Calculations on monoclinic Si2CGe (Pm) with PBEsol yield an a-axis lattice constant of 5.771 angstrom, a unit-cell parameter b of 3.461 angstrom, a cell length c of 6.132 angstrom, a ρ of 3.818 g cm⁻³, an average nearest-neighbor distance of 2.051 angstrom and an interaxial angle β in the conventional cell of 90.23 deg.
With GFN1-xTB (tight binding), we obtain for NbW3S2Se6 (Cm) (+0.8% biaxial strain in the (001) plane) (remark: doubtful: the average over energy may be far from the value at the Fermi level itself, and can even change the other way) an electronic density of states near the Fermi level (within about 0.4 eV) of 0.313 states/eV per atom.